r²SCAN on r²SCAN+rVV10 geometries gives intact adsorbed H2O on amorphous SiO₂ with 4.1 OH groups/nm² (coverage 0.69 per nm²) (remark: one small patch, and a learned potential made the glass; the surface is metastable, as it has a lower form) a shift of the vacuum level by the adsorbate (relative to the adsorbate-free surface) of 0.26 eV.

r²SCAN on r²SCAN+rVV10 geometries gives reacted SiCl4 (split into Cl2Si (on O) and 2 × Cl (on Al)) on bare, unpassivated amorphous Al₂O₃ (coverage 0.90 per nm²) (remark: one small patch, and a learned potential made the glass; other products may be lower) a shift of the vacuum level by the adsorbate (relative to the adsorbate-free surface) of -0.06 eV.